RPBE//r2SCAN+rVV10 gives the etch step (*O)2(*S)SiF + HF(g) + NH3(g) → (*O)2SiF2 + *SH + NH3(g) (HF breaking the Si-S back bond, with NH3 as the proton's relay; S in place of one of the site's O neighbours) on α-cristobalite SiO2(101) surface with 4.9 single silanols/nm² (simulation cell of 1.63 nm²) (remark: r2SCAN+rVV10 missed its lab check on barriers) a ΔE‡ measured from the separated reactants of 0.44 eV and a reverse barrier height measured from the adsorbed product state of 0.31 eV.
r2SCAN+rVV10 predicts that an N atom (in C8H25HfN4; bonded to 2 C and Hf; one of 3 alike) of reacted Hf(NMe2)4 (turned into C8H25HfN4 (with H from the slab, on N and O)) on aminated m-HfO2(001) with 3.8 bridging NH2/nm² and 3.8 bridging OH/nm² (at a coverage of 0.95/nm²) (remark: the surface is metastable, as it has a lower form; other products may be lower) has a N-C bond length (min) of 1.44 Å, a maximum N–C bond length of 1.45 Å, a length of the N–Hf bond of 2.08 Å and a vertical offset Δz from the highest non-H atom of the pre-adsorption surface of 2.6 Å.